Within dielectric-dependent r2SCAN hybrid on r2SCAN geometries, the basal 30° Shockley partial in aluminum nitride (P6$_3$mc, No. 186) (Burgers vector 1/3⟨1-100⟩, line along ⟨11-20⟩, glide plane (0001), core structure: shuffle set, without the glide set's core column, dipole array with cores 14 Å apart) (remark: not checked against measurements) is found to have a total energy per unit length of dislocation line, E$_{core}$ + E$_{el}$ + E$_{SF}$, Al/N core average of 1.834 eV/Å.

the reaction of Si(NH$_2$)F$_2$-NH$_2$ (SiN cluster model) with liquid water to break the Si-N bond (3 further explicit waters, in pure water, associative path) was studied in DLPNO-CCSD(T)/CBS//B3LYP-D4 plus ωB97M-V/SMD solvation (remark: this method missed its lab check; ωB97M-V's Si-N barriers are far below those from measured etch rates), where its activation free energy at 25 °C (largest rise from the reactants or any earlier minimum) equals 49.7 kJ/mol and its base-10 logarithm of the per-bond Eyring rate (s⁻¹) in neat water at 25 °C equals 4.1.

Within PBEsol on r2SCAN geometries, Al on Ti's site in amorphous Ru50Ti50 (mean over sites) (remark: the same calculation in r2SCAN missed its lab check; a learned potential made the glass; only 1 site gave a value; sites were chosen for an easy hop of the host's atom) is found to have a relative activation energy for vacancy hopping vs Ti (barrier difference less binding) of 0.09 eV.

MoCl$_4$* + Al* → MoCl$_3$* + AlCl* on Mo(110) was studied in RPBE//rev-vdW-DF2 (remark: this method puts whole depositions too far uphill), where its reaction energy relative to isolated adsorbed species, without coadsorbate interactions equals -0.05 eV.

polar orthorhombic (Pca21) Hf0.5Zr0.5O2 with Ga on 6.25% of the cation sites and compensating vacancies on 1.56% of the O sites ((001) film at +1% biaxial strain, one quasi-random Hf15Zr15Ga2O63 cell, uniform polarization reversal with oxygen crossing the cation planes, through Pbcm) was studied in DFT (PBEsol) (remark: not checked against measurements), where its activation barrier for ferroelectric switching equals 151.2 meV per formula unit, its E$_{reversed}$ − E$_{initial}$ (dopants fixed in place) equals 5.8 meV per formula unit and its ½ΔP on switching, c-axis component equals 71.5 μC/cm2.

An O atom (bonded to 1 In, 1 Ga and 1 Zn at 1.82 to 2.13 Å) in amorphous InGaZnO$_4$ generated with a cooling rate of 3 K/ps (defect-free, quenched sample 3) was studied in HSE06 on r2SCAN geometries (remark: such values missed their lab check; a learned potential made the glass), where its ¹⁷O C_Q equals 4.73 MHz.

the gas-phase dissociation MeC≡CMe → CH3CCCH2 + H (parent molecule: 2-butyne) was studied in r2SCAN-D4//ωB97X-D3(BJ) (remark: not checked against measurements), where its 0 K bond dissociation energy equals 3.51 eV.

layered hexagonal (held flat) ZnO with Mg on 16.7% of the cation sites (clamped to the wurtzite phase's (0001) plane at +3% biaxial strain, one quasi-random Zn40Mg8O48 cell) was studied in DFT (r2SCAN) (remark: the same calculation in HSE06 missed its lab check), where its calculated band gap E$_g$ (counting any defect levels) equals 1.96 eV.